r2SCAN+SOC gives the (1 0 1) facet of Sr2Sb2Te (I4/mmm, no. 139) (8.3 Å thick film) a CBM depth below vacuum of 2.44 eV. PBEsol+D3 predicts that the (1 1 0) facet of Rb3BAs2 (C2/c, no. 15) (13.0 Å thick film) has a CBM depth below vacuum of 1.07 eV. rev-vdW-DF2 gives the (1 1 0) facet of BaSiF6 (Fm-3m, no. 225) (12.1 Å thick film) a CBM depth below vacuum of 2.86 eV. GGA-PBEsol predicts that the (010) surface of SrSbO2Cl (P21/m) (4.2 Å film) has a CBM depth below vacuum of 2.85 eV. GGA-PBEsol predicts that the (0 1 0) facet of Cu2ZnSiS3Se (Cm, no. 8) (7.4 Å thick film) has a CBM depth below vacuum of 3.95 eV. HSE06 gives the (1 1 0) facet of Tl2RuCl2Br4 (C2/m, no. 12) (5.7 Å thick film) (remark: doubtful: this k-mesh is coarse for a metal) a CBM depth below vacuum of 5.52 eV. HSE12s gives a sheet of PdSe6I2 a CBM depth below vacuum of 4.29 eV. r²SCAN gives the (0 1 0) facet of LiAlSe2 (Pna21, no. 33) (16.5 Å thick film) a CBM depth below vacuum of 2.91 eV. GGA-PBEsol predicts that a slab model of the (11-20) surface of KScSe2 (around 14 Å in thickness, indices relative to the ordered structure's axes) has a CBM depth below vacuum of 3.03 eV. HSEsol+SOC gives the (11-20) surface of BaCaAu2As2 (P-3m1) (11.1 Å film) a CBM depth below vacuum of 3.60 eV. r²SCAN gives the (010) surface of YTaN2O (Pmc21) (6.1 Å film) a CBM depth below vacuum of 3.46 eV. HSE06 predicts that the (1 0 0) facet of TlSe-type In0.5Ga0.5Te (12.4 Å thick film) has a CBM depth below vacuum of 4.78 eV. HISS+SOC gives the (0 1 0) facet of ordered Mg0.5Cd0.25Hg0.25Se (Cm, no. 8) (8.6 Å thick film) a CBM depth below vacuum of 3.87 eV. HISS+SOC gives the (0 0 1) facet of CsAuSe3 (C2/c, no. 15) (10.6 Å thick film) a CBM depth below vacuum of 3.04 eV. HSE06 gives the (0 1 0) facet of TeO2 (Fdd2, no. 43) (13.2 Å thick film) a CBM depth below vacuum of 2.22 eV. r2SCAN-L predicts that I_Br in a sheet of NbS2Br2 (1-in-12 replacement) has a CBM depth below vacuum of 3.94 eV.